Calculated properties

The band of the symmetric Si-Cl stretch of Cl bonded to Si (mixed with the motion of the slab's own bonds; Si-Si stretch of Si bonded to three Cl and Si; the lower in wavenumber of 2 such; one mode per cell) at the reacting site after the step SiCl4(g) → SiCl3* + Cl* (at two bonded surface atoms (bare Si and bare Si)) on Si(110) surface with all other sites capped by H (lateral cell size 1.3 nm²) was studied in r2SCAN+rVV10 (remark: the product may have lower forms; less sure, as it couples to atoms that were held), where its harm. freq. equals 384 1/cm and its harmonic frequency with H replaced by D equals 383 1/cm.

The band of the O-H stretch of OH bonded to Hf and Si (one mode per cell) at the reacting site after the step La-O-H* + HfCl4 → La-O-HfCl3* + HCl (earlier: LaCp3 binds at O-H and loses Cp as CpH, then H2O replaces the grafted group's Cp with OH, releasing CpH (twice)) on hydroxylated (101) face of α-cristobalite SiO2 with 4.9 OH nm⁻² present as single silanols (lateral cell size 1.6 nm²) was studied in rev-vdW-DF2 (remark: such values missed their lab check in r2SCAN+rVV10; the product may have lower forms), where its harm. freq. equals 3511 1/cm.

C on O's site next to Ca on Zr's site in monoclinic ZrO2 (P21/c) (charge +4, at a 3-fold site of O, C1 symmetry, local vibrational mode: the 3rd highest of 4, mostly of atoms other than the defect's C) was studied in HSE06 at r2SCAN's lattice (remark: its lab check passed, but had no case like this), where its harm. freq. equals 1134 1/cm.

The band of the Si-N stretch of NH2 bonded to Si (mixed with the motion of the slab's own bonds; 4 modes per cell) at the reacting site before the step Ru(chd)(CO)3 → Ru(chd)(CO)2* + CO (chd = 1,3-cyclohexadiene) on β-Si3N4(0001) with 6.0 NH2/nm² and 6.0 NH/nm² (lateral cell size 1.5 nm²) was studied in r2SCAN+rVV10 (remark: such values missed their lab check in r2SCAN+rVV10), where its intensity-weighted average harmonic wavenumber equals 834 1/cm and its harmonic frequency with H replaced by D equals 791 1/cm.

A Mg atom occupying a Ti lattice site paired with a H interstitial defect (Mg_Ti–H_i) in rutile titanium dioxide (P42/mnm, #136) (charge -1, C1 symmetry, local vibrational mode: the 2nd highest of 2, a bend or wag of H across its bond to O) was studied in PBEsol at r2SCAN's lattice (remark: the perfect host has unstable modes in r2SCAN), where its harm. freq. equals 1012 1/cm.

Within r2SCAN+rVV10, the band of the C-H stretch of CH3 bonded to N (the 2nd highest in wavenumber of 4 such; 4 modes per cell) at the reacting site after the step Ti(NMe2)4 → Ti(NMe2)3* + NMe2* on clean (0001) surface of ruthenium (lateral cell size 1.0 nm²) (remark: such values missed their lab check in r2SCAN+rVV10; the product may have lower forms) is found to have an intensity-weighted average harmonic wavenumber of 2962 1/cm, an anharmonic wavenumber ν̃_anh (Morse approximation) of 2815 1/cm and a harmonic frequency with H replaced by D of 2177 1/cm.

C on Al's site next to Ge on Al's site in α-Al2O3 (R-3c) (charge 0, C3 symmetry, local vibrational mode: the only one) was studied in DFT-r2SCAN (remark: its lab check passed, but had no case like this), where its harm. freq. equals 978 1/cm and its harmonic frequency with ¹³C substituted for ¹²C at the defect C atom equals 949 1/cm.

A N atom occupying a P lattice site paired with a Te atom occupying a P lattice site (N_P–Te_P) in zinc-blende gallium phosphide (charge +1, Cs symmetry, local vibrational mode: the 2nd highest of 3) was studied in HSE06 at r2SCAN's lattice, where its ω_harm (64-site cell, 1 k-point) equals 493 1/cm.